{"compound": "SrHfCu2Sb4", "space_group": "P4mm", "system": "at 4 GPa", "method": "PBE", "density of states N(E) averaged over approximately E_F ± 0.2 eV [states/eV per atom]": 0.357}
{"compound": "hcp Li", "system": "+1.8% shear, axes [112̄0] and [11̄00]", "method": "PBE", "average nearest-neighbor distance [Å]": 3.031, "shortest Li nearest-neighbour distance [Å]": 3.031, "maximum first-shell bond length around lithium [Å]": 3.078}
{"compound": "Na₅O₆Pb₂", "space_group": "No. 162", "method": "PBE", "V/N [Å3/atom]": 16.4}
{"compound": "Bi₄SnTe₇", "space_group": "No. 164", "system": "(0001) plane strained biaxially by +0.75%", "method": "LDA", "energy relative to the unstrained structure [meV atom⁻¹]": 0.843, "average in-plane stress (tensile positive) [GPa]": 0.532}